formula	symmetry	system	method	remark	activation energy of diffusion with equilibrium vacancies (Mo-rich) [eV]	activation energy of diffusion with equilibrium vacancies (C-rich) [eV]
orthorhombic Mo$_2$C	#60	vacancy-assisted indium migration, substituting for Mo, with an Mo vacancy partner, cell setting a < c < b, rich conditions bounded by the elemental phases or by spontaneous vacancy formation, other compounds neglected	RPBE on r2SCAN geometries	the same calculation in r2SCAN missed its lab check; diffusion in real samples may be far faster	4.87	4.60